Computed values

## Bi4Te4SeS (P2/m)
rVV10 results
Hill-averaged shear modulus GH: 19.45 GPa
Hill-averaged Young's modulus: 49.09 GPa
highest Gamma-point phonon wavenumber of the calculated cell: 167.6 1/cm
energy of mixing ΔE_mix (reference states: Bi2Te2Se and Bi2Te2S, both in space group R-3m): 2.362 meV/atom
Poisson's ratio (Hill): 0.262